Calculated properties

Mg2HgZnSeTe3 in Cm was studied in SOGGA, where its direction-averaged hole mass mh (harmonic mean) equals 0.177 m₀ and its mixing energy relative to Mg3ZnSeTe3 and Hg3ZnSeTe3 in the Cm structure equals 20.76 meV atom⁻¹.
Within mBJ, TaIrGe in F-43m is found to have an effective mass of electrons of 0.29 m₀.
monoclinic Eu4PtPd in #12 was studied in HSE06, where its heat of formation equals -0.61 eV/atom.
Within PBEsol, rhombohedral Hf2TaC2 in #166 (same cell size and shape as Hf2ZrC2) is found to have a N(E) within ~0.2 eV of EF of 0.696 states/eV per atom, a free-carrier plasma energy averaged over all directions of 3.835 eV, an unscreened plasma energy in the basal plane of 3.924 eV, a ħω_p,c of 3.652 eV, a directionally averaged resistivity–mean free path product of 11.51 10⁻¹⁶ Ω m² and an in-plane ρ0 × λ (⊥ c) of 10.31 10⁻¹⁶ Ω m².
rhombohedral SnZnS2 in #166 was studied in PBEsol (remark: without LO-TO splitting), where its highest-frequency Γ mode without LO–TO splitting equals 254 1/cm.
Within TPSS, rhombohedral ordered Al0.5Sc0.25Ga0.25N in #160 is found to have a calculated min. direct gap of 2.340 eV.
Within r2SCAN, tetragonal Ga4GeSb2Te in #121 is found to have a direction-averaged hole mass mh (harmonic mean) of 0.074 m₀.
tetragonal CuGaSiSe4 in #82 was studied in LDA (remark: doubtful: it includes the strain energy of another functional's geometry), where its heat of formation equals -0.42 eV/atom.
rhombohedral Mg3Hg4S5Se2 in #160 was studied in HSE06, where its calculated min. direct gap equals 1.105 eV.
Within PBEsol, GeSi7 in R3 (remark: without LO-TO splitting) is found to have a highest-frequency Γ mode without LO–TO splitting of 450 1/cm.
Within SevenNet-0 (machine-learned potential), Ag2CdGeS3Se in Cm (remark: without LO-TO splitting) is found to have a highest-frequency Γ mode without LO–TO splitting of 325 1/cm.
BeCdO2 in I-42d (-1% uniaxial strain along [100]) was studied in GLLB-SC, where its calculated VBM–CBM gap equals 3.01 eV.
Within optB88-vdW, orthorhombic MoCu4Al in #65 is found to have a cell volume per atom of 13.1 A^3/atom.
Within SCAN, monoclinic CsKScBiTe4 in #10 is found to have a cell volume per atom of 36.7 A^3/atom.
Within LDA+SOC, trigonal ZrWS3Se in #156 is found to have a N(E) within ~0.2 eV of EF of 0.290 states/eV per atom.
Within HSE06, monoclinic Ag2ZnGeSeTe3 in #8 is found to have a heat of formation of -0.29 eV/atom.